[r2SCAN] Ti4CrFe2Pt (space group R3m) (remark: doubtful: it includes the strain energy of another functional's geometry): formation energy = -0.35 eV per atom
[RPBE] ScGaAl2O6 (space group #146) (remark: doubtful: it includes the strain energy of another functional's geometry): formation energy = -2.65 eV per atom
[PET-MAD-S 1.6 (machine-learned potential)] Pt3PdGe2Si2 (space group #6): formation energy = -0.55 eV per atom
[PBE] CoNi2B3 (space group #12): formation energy = -0.29 eV per atom
[PET-OMat-S (machine-learned potential)] AuInSn (space group F-43m): formation energy = -0.19 eV per atom
[PBE+D3(BJ)] CsPbBr3 (space group #62) (remark: doubtful: it includes the strain energy of another functional's geometry): formation energy = -1.52 eV per atom
[PBEsol] BaHf3O6 (space group #155): formation energy = -3.00 eV per atom
[PBE] Zr12Mn5Bi (space group #71): formation energy = -0.07 eV per atom
[PET-OMAD-S (machine-learned potential)] Mo3InSe3 (space group P63/m): formation energy = -0.44 eV per atom
[AM05] Ti2Pt2SiGe (space group #115): formation energy = -0.93 eV per atom
[PBE+U] Pb3CrO4F (space group I4/mcm): formation energy = -1.65 eV per atom
[PET-OMat-S (machine-learned potential)] MgLuIn3Zn3 (space group #115): formation energy = -0.14 eV per atom
[PBEsol] CdMgSTe (space group #156): formation energy = -0.73 eV per atom
[SevenNet-l3i5 (machine-learned potential)] YGaTl (space group #189): formation energy = -0.41 eV per atom
[PBE+D3(BJ)] NbPtSe4 (space group #10): formation energy = -0.44 eV per atom
[vdW-DF-cx] In4TeSe2S (space group #8) (remark: doubtful: it includes the strain energy of another functional's geometry): formation energy = -0.38 eV per atom
[PBEsol] CHfSiO6 (space group #1): formation energy = -2.45 eV per atom
[WC] zircon-type ScAsO4 (space group #141) (remark: doubtful: it includes the strain energy of another functional's geometry): formation energy = -2.27 eV per atom
[LDA] AlScO3 (space group P3m1): formation energy = -3.46 eV per atom
[PBE] Bi2InGaO6 (space group #187): formation energy = -1.39 eV per atom
[MACE-MPA-0 (machine-learned potential)] Pd5Co3Ni2 (space group #65): formation energy = 0.05 eV per atom
[PET-MAD-S 1.6 (machine-learned potential)] PbGe (space group #216): formation energy = 0.23 eV per atom
[r2SCAN] tetragonal PbTiO3 (space group #99): formation energy = -2.60 eV per atom; vs measured: formation enthalpy = -286.5 kcal/mol (distorted CaTiO3 type, 298 K)
[PBE+D3(BJ)] WTaS2Te2 (space group Pm): formation energy = -0.56 eV per atom
[PBEsol] CrVAs2 (space group #164): formation energy = -0.31 eV per atom
[LDA] MgZnSn2O6 (space group R3): formation energy = -2.01 eV per atom
[PET-OMAD-S (machine-learned potential)] CsInCl2 (space group #63): formation energy = -1.35 eV per atom
[PBEsol] eta2-AlCu, P-1 symmetry prior to optimization: formation energy = -0.23 eV per atom; vs measured: formation enthalpy = -9.5 kcal/mol, or -0.206 eV/atom (298 K)
[BLYP] Ca2BiNbO6 (space group #123): formation energy = -2.25 eV per atom
[PBE+D3(BJ)] Sn2PtSe6 (space group #164): formation energy = -0.37 eV per atom
[r2SCAN] InGaAlAs3 (space group #8): formation energy = -0.48 eV per atom
[PBEsol] CdZn5STe5 (space group #156): formation energy = -0.41 eV per atom